Calculated properties

stishovite (SiO₂), (100) surface, film 12.6 angstroms in thickness by LAK (remark: doubtful: it includes the strain energy of another functional's geometry) -> E_surf 1.28 J/m²; vs experiment: SiO2 (phase not stated): mean surface energy 0.307 J/m² (silica)
MnP-type PdSi(100) slab, film 5.5 angstroms in thickness by rev-vdW-DF2 (remark: doubtful: it includes the strain energy of another functional's geometry) -> E_surf 1.73 J/m²
Co1 Te1(101̄0) slab [#194], film 13.3 angstroms in thickness by DFT-PBEsol -> E_surf 0.70 J/m²
rutile MoO₂(001) slab [#136], film 4.0 angstroms in thickness by PET-OMAD-S (machine-learned potential) -> E_surf 1.74 J/m²
β-Sn3N4 [P63/m], (0001) surface, 5.2 Å film by DFT-PBEsol -> E_surf 1.72 J/m²
hcp Tc(101̄0) slab, film 9.4 angstroms in thickness by DFT-PBEsol -> E_surf 2.90 J/m²
PtAs2 [P-3m1], (10-11) surface, 7.8 Å film by MACE-MPA-0 (machine-learned potential) -> E_surf 0.38 J/m²
Al1 N1 Zr2(101̄0) slab [#194], film 8.4 angstroms in thickness by DFT-PBEsol -> E_surf 2.34 J/m²